DFT results

[r2SCAN+rVV10] F-43m TiNiSn(110)/P4mm PbTiO3(100) junction: ideal work of separation (W_sep) = 1.70 J m⁻², closest atomic contact across the interface = 1.94 Å, potential step due to the interface dipole = 0.80 eV